First-principles data

hybrid DFT (HSE06) predicts that monoclinic PbSnBr4 (space group C2/m) has a calculated minimum vertical gap between the valence and conduction bands of 2.87 eV, a calculated Eg^SOC of 2.41 eV and a calculated spin-orbit-corrected direct band-gap energy of 2.57 eV. r²SCAN+U+rVV10 gives monoclinic RbMn2Br6 (space group C2/m) an energy above the ground-state hull of 91 meV atom⁻¹ and a D_calc of 3.64 g/cc. DFT (r2SCAN) gives monoclinic Hf2TiNi3PdAs4 (space group Pm) a per-atom electron population of the occupied Hf(5d) states of 3.1, a Hf 5d-band center vs. EF (occupied states) of -3.35 eV, a per-atom electron population of the occupied Ti(3d) states of 3.0, a Ti 3d-band center vs. EF (occupied states) of -2.30 eV, a per-atom electron population of the occupied Ni(3d) states of 8.9 and a Ni 3d-band center vs. EF (occupied states) of -2.32 eV. hybrid DFT (HSE06) gives trigonal Ti3TeI4Br3 (space group P3m1) a magnitude of the largest Ti magnetic moment within atomic spheres of 0.88 μ_B. DFT (r2SCAN) gives La7GdO12 (space group I212121) a linear pressure coefficient of Eg of 9.6 meV/GPa, a calculated volume deformation potential of the band gap aV of -1.16 eV, a logarithmic volume derivative of the magnetic moment of 0.02 and a bulk modulus of elasticity of 121 GPa. r²SCAN+rVV10 predicts that orthorhombic TaNi2Te2 (space group Pnma) has a per-atom electron population of the occupied Ni(3d) states of 8.8, a Ni 3d-band center vs. EF (occupied states) of -2.39 eV, a per-atom electron population of the occupied Ta(5d) states of 4.0, a Ta 5d-band center vs. EF (occupied states) of -3.06 eV, a per-atom electron population of the occupied Te(5s) states of 1.8 and a Te 5s-band center vs. EF (occupied states) of -11.83 eV. r²SCAN + spin-orbit coupling predicts that rhombohedral Na2Ca(CO3)2 (space group R-3) has a bandgap (r2SCAN, SOC included) of 5.40 eV. r²SCAN+rVV10 predicts that monoclinic C7H6N2 (space group P21) has an energy above the ground-state hull of 216 meV atom⁻¹, a cohesive energy of 5.15 eV/atom and a D_calc of 1.43 g/cc.